Computed values

WC gives ordered In₀.₇₅Al₀.₂₅Sb₀.₅P₀.₅ in Pmm2, #25 (remark: doubtful: it includes the strain energy of another functional's geometry) a ΔH_mix relative to In₃AlP₄ (Pmm2) and In₃AlSb₄ (Pmm2) of 56.90 meV atom⁻¹.